First-principles data

r2SCAN+U+rVV10 gives MnTeF2 in R-3m (remark: elastically unstable) a ρ_calc of 4.46 g/cm3. r²SCAN gives Zn2In in #194 a ρ_calc of 7.37 g/cm3. r²SCAN predicts that BiCuF6 in Fm-3m has a ρ_calc of 4.63 g/cm3. r²SCAN gives Sr11Ca in #123 a ρ_calc of 2.49 g/cm3. r²SCAN gives Ba2B10O17 in #2 a ρ_calc of 3.47 g/cm3. r2SCAN+rVV10 predicts that Ba2TeSe2 in I4/mmm (remark: elastically unstable) has a ρ_calc of 5.46 g/cm3. r2SCAN+rVV10 predicts that WSe2 in #187 has a ρ_calc of 8.89 g/cm3. Experimentally, WSe2 (2H, P63/mmc) has a density of 9.35 g/cm³. r²SCAN gives La2BC2 in #12 (remark: elastically unstable) a ρ_calc of 5.99 g/cm3. r²SCAN gives La2MnPt4Sn3 in P-4m2 a ρ_calc of 11 g/cm3. r²SCAN gives BaPdF5 in #15 (remark: elastically unstable) a ρ_calc of 5.45 g/cm3. r²SCAN gives La2RhIrGa4 in #38 (remark: elastically unstable) a ρ_calc of 8.73 g/cm3. r²SCAN predicts that SrPd3AuIn in #187 has a ρ_calc of 9.74 g/cm3.